Relaxed structures from a DFT study of SiHI2 adsorbed on Si-terminated MnP-type RhSi(011) (axes b < a < c) precovered with 10.1 F per nm²

They can include metastable forms and reference structures, such as a clean host or a free molecule. Learned potentials proposed many of the starting structures, and made any amorphous part.

A slab (F16HI2Rh48Si49), relaxed in rev-vdW-DF2 with the first 48 atoms held:
116
Lattice="13.2151 0 0 -5.5688 11.9845 0 0 0 22.5" pbc="T T F"
Si 12.645 1.027 6
Si 5.431 1.414 6
Si 7.949 4.023 6
Si 0.735 4.41 6
Si 3.253 7.019 6
Si 9.255 7.406 6
Si -1.443 10.016 6
Si 4.559 10.403 6
Rh 10.353 0.718 6.726
Rh 1.421 2.201 6.726
Rh 5.657 3.714 6.726
Rh 9.94 5.197 6.726
Rh 0.961 6.71 6.726
Rh 5.244 8.194 6.726
Rh -3.735 9.707 6.726
Rh 0.548 11.19 6.726
Rh 3.475 0.243 6.992
Rh 7.711 1.756 6.992
Rh -1.221 3.239 6.992
Rh 3.015 4.752 6.992
Rh 7.298 6.235 6.992
Rh -1.681 7.748 6.992
Rh 2.602 9.231 6.992
Rh 6.838 10.744 6.992
Si 3.701 2.543 7.718
Si 9.702 2.93 7.718
Si -0.995 5.539 7.718
Si 5.006 5.926 7.718
Si 7.524 8.535 7.718
Si 0.31 8.922 7.718
Si 2.828 11.531 7.718
Si -4.386 11.918 7.718
Si 0.161 2.173 8.795
Si 6.162 2.559 8.795
Si 8.68 5.169 8.795
Si 1.466 5.556 8.795
Si 3.984 8.165 8.795
Si -3.23 8.552 8.795
Si -0.712 11.161 8.795
Si 5.289 11.548 8.795
Rh 6.848 0.35 9.521
Rh 11.084 1.863 9.521
Rh 2.152 3.346 9.521
Rh 6.388 4.859 9.521
Rh -2.544 6.343 9.521
Rh 1.692 7.856 9.521
Rh 5.975 9.339 9.521
Rh -3.004 10.852 9.521
Rh 4.21 1.373 9.708
Rh -0.49 4.362 9.741
Rh 8.08 7.42 9.747
Rh -0.96 8.896 9.75
Rh 8.44 2.925 9.768
Rh 3.757 5.928 9.809
Rh 3.337 10.371 9.791
Rh 7.577 11.919 9.842
Si 5.792 7.083 10.389
Si 9.127 0.723 10.483
Si 1.968 1.105 10.47
Si 4.413 3.688 10.498
Si 10.447 4.088 10.507
Si -0.278 6.687 10.473
Si 1.044 10.079 10.52
Si 8.249 9.73 10.587
Si 5.51 0.461 11.569
Si 11.687 0.741 11.628
Si 0.844 3.424 11.613
Si 9.413 6.305 11.624
Si 2.206 6.664 11.636
Si 4.729 9.444 11.556
Si -2.395 9.734 11.613
Si 6.892 3.666 11.653
Rh 3.279 0.038 12.137
Rh 11.762 3.029 12.135
Rh 7.059 6.066 12.084
Rh 7.602 1.425 12.211
Rh -1.775 7.452 12.243
Rh 2.922 4.472 12.279
Rh 2.394 8.974 12.337
Rh 0.714 1.212 12.359
Rh 9.069 4.019 12.4
Rh 0.294 5.676 12.445
Rh 6.685 10.36 12.37
Rh 4.98 2.679 12.469
Rh 4.489 7.132 12.465
Rh 8.872 8.523 12.485
Rh -0.15 10.172 12.493
Rh 4.191 11.738 12.504
Si 5.189 4.936 13.298
Si 0.348 7.935 13.298
Si 6.695 8.009 13.346
Si 9.426 1.885 13.72
Si 1.075 11.875 13.811
H 2.379 9.394 13.924
F -3.795 11.483 14.061
F 11 2.322 14.188
Si -2.144 6.233 14.236
Si 2.445 3.473 14.334
F 9.823 5.136 14.319
Si 3.826 8.433 14.254
Si -3.723 9.841 14.319
F 1.231 2.335 14.373
F 5.522 0.591 14.745
F -0.947 5.223 14.692
I 5.294 10.651 14.746
F -2.192 9.758 14.815
F 5.421 4.915 14.893
F 0.432 7.897 14.912
F 3.62 2.586 14.992
F 6.692 7.829 14.959
F 2.003 11.225 14.974
F 8.849 1.878 15.224
F 1.983 4.475 15.492
F -2.463 7.094 15.542
F 8.635 9.697 15.658
I 3.33 7.673 16.494

A slab (F16HI2Rh48Si49), relaxed in rev-vdW-DF2 with the first 48 atoms held:
116
Lattice="13.2151 0 0 -5.5688 11.9845 0 0 0 22.5" pbc="T T F"
Si 12.645 1.027 6
Si 5.431 1.414 6
Si 7.949 4.023 6
Si 0.735 4.41 6
Si 3.253 7.019 6
Si 9.255 7.406 6
Si -1.443 10.016 6
Si 4.559 10.403 6
Rh 10.353 0.718 6.726
Rh 1.421 2.201 6.726
Rh 5.657 3.714 6.726
Rh 9.94 5.197 6.726
Rh 0.961 6.71 6.726
Rh 5.244 8.194 6.726
Rh -3.735 9.707 6.726
Rh 0.548 11.19 6.726
Rh 3.475 0.243 6.992
Rh 7.711 1.756 6.992
Rh -1.221 3.239 6.992
Rh 3.015 4.752 6.992
Rh 7.298 6.235 6.992
Rh -1.681 7.748 6.992
Rh 2.602 9.231 6.992
Rh 6.838 10.744 6.992
Si 3.701 2.543 7.718
Si 9.702 2.93 7.718
Si -0.995 5.539 7.718
Si 5.006 5.926 7.718
Si 7.524 8.535 7.718
Si 0.31 8.922 7.718
Si 2.828 11.531 7.718
Si -4.386 11.918 7.718
Si 0.161 2.173 8.795
Si 6.162 2.559 8.795
Si 8.68 5.169 8.795
Si 1.466 5.556 8.795
Si 3.984 8.165 8.795
Si -3.23 8.552 8.795
Si -0.712 11.161 8.795
Si 5.289 11.548 8.795
Rh 6.848 0.35 9.521
Rh 11.084 1.863 9.521
Rh 2.152 3.346 9.521
Rh 6.388 4.859 9.521
Rh -2.544 6.343 9.521
Rh 1.692 7.856 9.521
Rh 5.975 9.339 9.521
Rh -3.004 10.852 9.521
Rh 4.21 1.373 9.708
Rh -0.49 4.362 9.741
Rh 8.08 7.42 9.747
Rh -0.96 8.896 9.749
Rh 8.44 2.925 9.767
Rh 3.757 5.928 9.81
Rh 3.337 10.371 9.79
Rh 7.577 11.919 9.842
Si 5.792 7.082 10.389
Si 9.127 0.723 10.484
Si 1.968 1.104 10.47
Si 4.413 3.688 10.498
Si 10.447 4.088 10.507
Si -0.279 6.686 10.473
Si 1.045 10.079 10.52
Si 8.249 9.73 10.586
Si 5.51 0.46 11.569
Si 11.685 0.742 11.628
Si 0.844 3.424 11.613
Si 9.414 6.304 11.624
Si 2.206 6.664 11.635
Si 4.728 9.444 11.555
Si -2.395 9.734 11.612
Si 6.892 3.666 11.653
Rh 3.278 0.037 12.138
Rh 11.763 3.03 12.135
Rh 7.058 6.065 12.084
Rh 7.603 1.425 12.211
Rh -1.775 7.452 12.242
Rh 2.922 4.472 12.279
Rh 2.394 8.973 12.336
Rh 0.714 1.211 12.359
Rh 9.069 4.019 12.4
Rh 0.294 5.676 12.446
Rh 6.684 10.36 12.367
Rh 4.98 2.678 12.467
Rh 4.489 7.131 12.466
Rh 8.872 8.522 12.484
Rh -0.151 10.171 12.493
Rh 4.191 11.738 12.504
Si 5.189 4.935 13.298
Si 0.348 7.935 13.299
Si 6.695 8.008 13.346
Si 9.426 1.885 13.72
Si 1.076 11.874 13.81
H 2.386 9.392 13.926
F -3.792 11.484 14.06
F 10.999 2.322 14.188
Si -2.149 6.239 14.236
Si 2.447 3.471 14.333
F 9.818 5.142 14.322
Si 3.827 8.429 14.257
Si -3.719 9.841 14.316
F 1.24 2.322 14.368
F 5.522 0.593 14.74
F -0.952 5.231 14.696
I 5.292 10.647 14.745
F -2.186 9.762 14.807
F 5.422 4.918 14.894
F 0.433 7.9 14.913
F 3.624 2.594 14.999
F 6.694 7.83 14.959
F 1.999 11.223 14.977
F 8.847 1.879 15.224
F 1.968 4.471 15.487
F -2.47 7.104 15.54
F 8.64 9.696 15.657
I 3.33 7.661 16.494

A slab (F16Rh48Si48), relaxed in rev-vdW-DF2 with the first 48 atoms held:
112
Lattice="13.2151 0 0 -5.5688 11.9845 0 0 0 22.5" pbc="T T F"
Si 12.645 1.027 6
Si 5.431 1.414 6
Si 7.949 4.023 6
Si 0.735 4.41 6
Si 3.253 7.019 6
Si 9.255 7.406 6
Si -1.443 10.016 6
Si 4.559 10.403 6
Rh 10.353 0.718 6.726
Rh 1.421 2.201 6.726
Rh 5.657 3.714 6.726
Rh 9.94 5.197 6.726
Rh 0.961 6.71 6.726
Rh 5.244 8.194 6.726
Rh -3.735 9.707 6.726
Rh 0.548 11.19 6.726
Rh 3.475 0.243 6.992
Rh 7.711 1.756 6.992
Rh -1.221 3.239 6.992
Rh 3.015 4.752 6.992
Rh 7.298 6.235 6.992
Rh -1.681 7.748 6.992
Rh 2.602 9.231 6.992
Rh 6.838 10.744 6.992
Si 3.701 2.543 7.718
Si 9.702 2.93 7.718
Si -0.995 5.539 7.718
Si 5.006 5.926 7.718
Si 7.524 8.535 7.718
Si 0.31 8.922 7.718
Si 2.828 11.531 7.718
Si -4.386 11.918 7.718
Si 0.161 2.173 8.795
Si 6.162 2.559 8.795
Si 8.68 5.169 8.795
Si 1.466 5.556 8.795
Si 3.984 8.165 8.795
Si -3.23 8.552 8.795
Si -0.712 11.161 8.795
Si 5.289 11.548 8.795
Rh 6.848 0.35 9.521
Rh 11.084 1.863 9.521
Rh 2.152 3.346 9.521
Rh 6.388 4.859 9.521
Rh -2.544 6.343 9.521
Rh 1.692 7.856 9.521
Rh 5.975 9.339 9.521
Rh -3.004 10.852 9.521
Rh 4.223 1.381 9.724
Rh -0.483 4.375 9.745
Rh 3.728 5.902 9.735
Rh 8.073 7.411 9.749
Rh -0.969 8.898 9.745
Rh 3.363 10.376 9.733
Rh 8.447 2.938 9.763
Rh 7.588 11.944 9.793
Si 5.758 7.078 10.437
Si 9.129 0.711 10.48
Si 1.964 1.116 10.473
Si 4.419 3.701 10.494
Si 10.449 4.1 10.503
Si -0.268 6.696 10.498
Si 8.235 9.724 10.547
Si 1.068 10.068 10.49
Si 5.534 0.478 11.633
Si 0.863 3.45 11.622
Si -2.432 9.725 11.626
Si 11.694 0.738 11.658
Si 6.904 3.724 11.663
Si 9.448 6.346 11.652
Si 2.233 6.754 11.67
Si 4.757 9.478 11.71
Rh 3.275 0.041 12.126
Rh 11.773 3.039 12.121
Rh 7.643 1.45 12.195
Rh 7.089 6.132 12.154
Rh 2.408 9.057 12.166
Rh 2.945 4.51 12.253
Rh -1.729 7.48 12.282
Rh 6.797 10.449 12.267
Rh 0.721 1.222 12.373
Rh 9.093 4.033 12.404
Rh 4.505 7.148 12.374
Rh -0.154 10.155 12.444
Rh 5.001 2.717 12.473
Rh 0.333 5.709 12.472
Rh 8.84 8.544 12.503
Rh 4.189 11.755 12.468
Si 5.179 5.019 13.271
Si 0.495 8.002 13.315
Si 6.529 8.224 13.306
Si 9.496 1.849 13.729
Si 1.401 11.592 13.668
F -3.788 11.523 14.065
F 11.033 2.38 14.193
Si 2.574 3.413 14.287
F 9.897 5.142 14.317
Si -2.058 6.228 14.255
Si -3.776 9.88 14.329
F 1.283 2.372 14.371
F 2.592 10.822 14.494
F 3.736 2.359 14.729
F -0.864 5.194 14.673
F -2.254 9.747 14.831
F 6.088 0.193 14.88
F 5.368 4.984 14.869
F 0.702 7.916 14.908
F 6.244 8.289 14.885
F 8.899 1.778 15.218
F 2.331 4.346 15.552
F -2.342 7.069 15.575
F 8.551 9.73 15.638
